First-principles data

formula & symmetry & case & method & result \\
\hline
RuTaO4 & Cmmm & at 5 GPa & PBE & average volume per atom 11.2 A^3/atom \\
NbHfS4 & No. 164 & - & LDA & DOS within ~0.2 eV of E_F 0.400 states/eV per atom \\
Mn2As & No. 129 & - & MACE-MPA-0 (machine-learned potential) & average volume per atom 13.9 A^3/atom \\
CdZnGa4O8 & No. 216 & - & PBE+D3(BJ) & calculated lowest direct bandgap 2.110 eV \\